Calculated properties

formula, space group, method, remark, electron effective mass [m_0]
ordered Na0.5Li0.5IO3, "Pc, No. 7", PBE+rVV10L, -, 0.83
YScNb2O8, "P2, No. 3", rev-vdW-DF2, -, 2.15
HgBrI, P-4m2, RPBE+D3, -, 0.21
ordered W0.5Mo0.5S2, "P-6m2, No. 187", GLLB-SC, doubtful, 0.61